MgPbSeTe [R3m], (11-20) surface, 4.3 Å film by DFT-LDA -> E_vac − E_CBM 3.58 eV
NaYAsBr [R3m], (11-20) surface, 8.2 Å film by DFT-LDA -> E_vac − E_CBM 2.95 eV
orthorhombic In4Ni(110) surface [Ccce, orthorhombic], 11.1 Å slab by DFT (PBE) -> density of electronic states g(E) within roughly 0.2 eV on either side of the Fermi level 0.544 states/eV per atom
In3AlGa2S2Se4 [Cm] by r²SCAN+D3(BJ) -> calculated VBM–CBM gap 1.16 eV
O4TaW, (100)-oriented film, t_film ≈ 10 Å, surface ∥ parent {110}_tet, S replacing the outermost O by DFT (PBEsol) -> mean distance to the closest neighbouring atom 2.043 Å, thickness t measured between outermost atomic centres 11.23 Å, distance from a substituted site to the nearest host atom in the film 2.442 Å
cubic Mg3MnO4 [Pm-3m, cubic], iron dopant on a manganese site (Fe_Mn), substituted fraction x = 1/4 by DFT (PBEsol) -> net spin magnetisation per cell 1 μ_B, largest atomic spin magnetic moment 4.245 μ_B
rhombohedral BrClK2O6 [R3m, rhombohedral], neutral chlorine vacancy defect (Vac_Cl), 70-atom supercell, referenced to the pure elements by PET-OMat-S (machine-learned potential) (remark: doubtful: it relaxed to a cell whose proportions differ from the given one's by over 8%) -> E_f 1.60 eV
triclinic Br3Cl5TaY [P1, triclinic] by PBE+D3(BJ) (remark: doubtful) -> directionally averaged hole effective mass (harmonic mean) 1.834 m0
RbAuI3 [C2/m], (100) surface, 11.7 Å film by HSE06@PBE -> E_vac − E_VBM 5.59 eV
rutile GeO2 [P42/mnm], neutral Ge vacancy, 24-atom cell by LAK -> net spin magnetisation per cell 4 μ_B, largest atomic spin magnetic moment 0.528 μ_B
rock salt MnO [Fm-3m, cubic] by DFT-LDA (remark: not the ground state) -> density of electronic states g(E) within roughly 0.4 eV on either side of the Fermi level 0.486 states/eV per atom, spin polarisation in the vicinity of the Fermi level 25.84 %, largest atomic spin magnetic moment 4.308 μ_B; vs observed: ordered moment = 5 μB (for Mn, neutron diffraction)
Hf2CO [R-3m], Ta substituting for Hf, 1 in 14 by DFT (PBEsol) -> ΔE_sub 1.32 eV
Na7Al3O8 [P-1] by PBE0+D3(BJ) -> calculated width of the largest electronic gap close to E_F 5.252 eV, calculated ε(lowest unoccupied) − ε(highest occupied) 5.252 eV
γ-Ni(111) surface, 5.9 Å slab by DFT-LDA -> mean distance to the closest neighbouring atom 2.400 Å, film thickness measured between the outermost atomic centers 3.902 Å, smallest interatomic separation 2.400 Å
antifluorite Li2S by DFT (PBE) -> low-frequency dielectric constant 7.7
monoclinic MoSeTe3W [Pm, monoclinic] by rev-vdW-DF2 -> average volume per atom 24.3 Å^3/atom
monoclinic BiSbSe2Te [P2/m, monoclinic] by PBE+D3(BJ) -> mean interlayer d-spacing 9.617 Å
tetragonal rutile O2V(001) surface, 5.7 Å slab by DFT (r2SCAN) -> net spin moment 0.33 μ_B/atom
orthorhombic MoNbSi6W(100) surface [Fmm2, orthorhombic], 9.1 Å slab by DFT (PBEsol) -> surface formation energy 2.39 J m⁻²
tetragonal MoO10V2W [P-4, tetragonal] by DFT (PBEsol) -> average volume per atom 13.7 Å^3/atom
SnGe2SiO8 [Imm2], Al substituting for Ge (site 1 of 2), 1 in 6 by DFT (r2SCAN) -> a 6.227 Å, unit cell dimension b 6.371 Å, cell parameter along the c axis 5.822 Å, ⟨d_NN⟩ (dopant site, 6-fold coordination) 1.920 Å, lattice volume change on a per-atom basis -0.144 %
monoclinic Cd3MgO4(010) surface [Cm, monoclinic], 8.9 Å slab by PET-MAD-S 1.6 (machine-learned potential) -> surface formation energy 1.00 J m⁻²
monoclinic GeSiTi2(010) surface [C2/m, monoclinic], 5.4 Å slab by r²SCAN+SOC -> work function φ 4.12 eV
HfZr2TiN2 [Amm2] by DFT (PBE) -> a 3.229 Å, unit cell dimension b 7.685 Å, cell parameter along the c axis 7.298 Å, density ρ 8.009 g/cm³, mean distance to the closest neighbouring atom 2.187 Å, smallest interatomic separation 2.121 Å
Ag3Cd [P63/mmc] by DFT (PBEsol) (remark: doubtful) -> density of electronic states g(E) within roughly 0.4 eV on either side of the Fermi level 0.338 states/eV per atom
trigonal Ga4STe3 [P3m1, trigonal], neutral sulfur vacancy defect (Vac_S), 32-atom supercell, referenced to the pure elements by PBEsol+D3(BJ) (remark: doubtful: it includes the strain energy of another functional's geometry) -> E_f 3.54 eV
rhombohedral LaNaOSe(11-20) surface [R3m, rhombohedral], 16.0 Å slab by DFT (r2SCAN) -> E_vac − E_CBM 1.96 eV
rock salt CTi [Fm-3m, cubic], neutral carbon vacancy defect (Vac_C), 32-atom simulation cell by DFT (PBE) -> density of electronic states g(E) within roughly 0.4 eV on either side of the Fermi level 0.233 states/eV per atom
2H-Se2W [P63/mmc, hexagonal], neutral tungsten vacancy defect (Vac_W), Se-rich chemical potentials, 24 atoms per supercell, biaxial ε_∥ = +0.8% in (0001) by SevenNet-l3i5+D3(BJ) (machine-learned potential) -> E_f 1.31 eV
cubic HfN4Zr3 [Pm-3m, cubic], titanium dopant on a hafnium site (Ti_Hf), substituted fraction x = 1/4 by PET-OMat-S (machine-learned potential) -> ΔE_sub 0.37 eV
CuPt-type GaInP2 by DFT (PBE) -> calculated VBM–CBM gap 0.53 eV; vs observed: band gap = 1.85 eV (CuPt-ordered, 298 K, ordered alloy, smallest gap observed)
monoclinic HfS4Ti [P2/m, monoclinic], freestanding sheet, 2 layers thick by SCAN -> E_vac − E_CBM 5.76 eV